Calculated properties

| Compound | Space group | Case | Method | Remark | Result |
|---|---|---|---|---|---|
| Mg2 O3 Zn1 | P3m1, trigonal | (0001) biaxial strain, ε = -1.6% | LDA | - | volume 11.3 Å³ per atom |
| S2 Se1 Zn3 | I-4m2, tetragonal | - | MACE-MPA-0 (machine-learned potential) | - | volume 21.3 Å³ per atom |
| beta-silicon nitride | P63/m, hexagonal | - | LAK | doubtful: it includes the strain energy of another functional's geometry | energy relative to the Fd-3m structure -239.0 meV/atom |
| ordered W0.5Mo0.5 | Cmmm, orthorhombic | uniaxially strained by -0.8% along [001] | AM05 | without LO-TO splitting | top optical phonon 259 cm⁻¹ |